Within DFT (r2SCAN), Cu2Ni (P-3m1) is found to have a density ρ of 9.31 g/cm3, a ΔE vs. competing phases of 21 meV/atom, an atomization energy per atom of 4.13 eV/atom and a density of states at the Fermi level of 0.47 per eV per atom. Within vdW-DF-cx, Ca2Ga2Se2S3 (P-3m1) is found to have a density ρ of 3.65 g/cm3 and a ΔE vs. competing phases of 34 meV/atom. Sn2Ni2NbSc (R3m) was studied in DFT (r2SCAN), where its density ρ equals 7.48 g/cm3, its ΔE vs. competing phases equals -105 meV/atom and its atomization energy per atom equals 4.96 eV/atom. Within DFT (r2SCAN), In2O5Te (P21/c) is found to have a density ρ of 6.18 g/cm3, a ΔE vs. competing phases of 23 meV/atom and an atomization energy per atom of 4.22 eV/atom. Within hybrid DFT (HSE06), HfMoN2 (P63/mmc) is found to have a density ρ of 11.52 g/cm3 and a ΔE vs. competing phases of 432 meV/atom. Within DFT (r2SCAN), AlAgMg14 (P4/mmm) is found to have a density ρ of 2.30 g/cm3, a ΔE vs. competing phases of 36 meV/atom, an atomization energy per atom of 1.90 eV/atom and a density of states at the Fermi level of 0.37 per eV per atom. Within DFT (r2SCAN), Ag2SrSi2 (I4/mmm) is found to have a density ρ of 5.91 g/cm3, a ΔE vs. competing phases of 9 meV/atom, an atomization energy per atom of 3.68 eV/atom and a density of states at the Fermi level of 0.28 per eV per atom. In experiments on it, the density is 5.94 g/cm³ (ThCr2Si2 type, X-ray density, X-ray diffraction). AlCo4Fe (P3m1) was studied in DFT (r2SCAN), where its density ρ equals 7.75 g/cm3, its ΔE vs. competing phases equals 36 meV/atom, its atomization energy per atom equals 4.75 eV/atom and its density of states at the Fermi level equals 0.63 per eV per atom. Within DFT (r2SCAN), Ba4Sn3O10 (Cmce) is found to have a density ρ of 6.37 g/cm3, a ΔE vs. competing phases of 80 meV/atom and an atomization energy per atom of 5.17 eV/atom. Within r2SCAN+rVV10, Cd3MgTe4 (I-42m) is found to have a density ρ of 5.28 g/cm3, a ΔE vs. competing phases of 2 meV/atom and an atomization energy per atom of 2.62 eV/atom. Within r2SCAN+rVV10, ZnCs3Br5 (I4/mcm) is found to have a density ρ of 4.23 g/cm3, a ΔE vs. competing phases of -2 meV/atom and an atomization energy per atom of 3.04 eV/atom. InSn2Te3 (P-3m1) was studied in DFT (r2SCAN), where its density ρ equals 6.46 g/cm3, its ΔE vs. competing phases equals 44 meV/atom, its atomization energy per atom equals 2.91 eV/atom and its density of states at the Fermi level equals 0.36 per eV per atom.